Calculated properties

Hf3S4Se2 in P-3m1, P-3m1 order with 17% unlike pairs
functional: PBE+D3(BJ)
energy relative to the P-3m1 order with 33% unlike pairs: 3.401 meV/atom

Au<sub>2</sub>In<sub>6</sub>Sn in P-3m1, P3m1 order with 17% unlike pairs
functional: r2SCAN
energy relative to the P-3m1 order with 33% unlike pairs: -4.202 meV/atom

BaCa<sub>2</sub>F<sub>6</sub> in P-3m1, P-3m1 order with 17% unlike pairs
functional: PBEsol
energy relative to the P-3m1 order with 33% unlike pairs: -3.909 meV/atom

ZrTi2N3 in P-3m1, P-3m1 order with 17% unlike pairs
functional: optB86b-vdW
remark: doubtful: it includes the strain energy of another functional's geometry
energy relative to the P-3m1 order with 33% unlike pairs: 1.245 meV/atom